[TASK] half-Heusler TiPtGe, uniaxial strain ∥ [110]: +0.75% (remark: doubtful): average electron effective mass = 0.56 m_0
[optPBE-vdW] Mg₃Ga₂O₆ in R3m: average electron effective mass = 0.30 m_0
[r²SCAN] VTiSi₄ in F222, (001) in-plane biaxial strain of -1.5%: near-Fermi-level density of states (DOS, window half-width ≈ 0.2 eV) = 0.320 states/eV per atom, energy relative to the unstrained structure = 7.327 meV/atom, mean in-plane normal stress in the tension-positive convention = -6.004 GPa
[MS-B86bl] VPd2Au in R-3m: near-Fermi-level density of states (DOS, window half-width ≈ 0.2 eV) = 0.853 states/eV per atom, Fermi-surface average of v_F = 4.351 10⁵ m/s